Simulation summary

compound  system  functional  remark  log10(r_net / s⁻¹) per site at 150 °C, competing reactions neglected  log10(r_net / s⁻¹) per site at 250 °C, competing reactions neglected  log10(r_net / s⁻¹) per site at 350 °C, competing reactions neglected  log10(r_net / s⁻¹) per site at 450 °C, competing reactions neglected
SiOCH, modeled as methylated amorphous SiO2 with 2.8 Si-CH3 and 1.4 OH per nm²  reaction O-H* + MoO2Br2 → O-MoOBr2(OH)*, at a gas pressure of 10 Pa, in a 1.45 nm² simulation cell  transition-state theory on r2SCAN+rVV10  this method missed its lab check on sticking probabilities; one patch of a glass that a learned potential made; the product can fall back, so it assumes a further step that takes 1 s; the slab may have a lower form; with estimated vibrations  -7.9  -9.1  -10.0  -10.6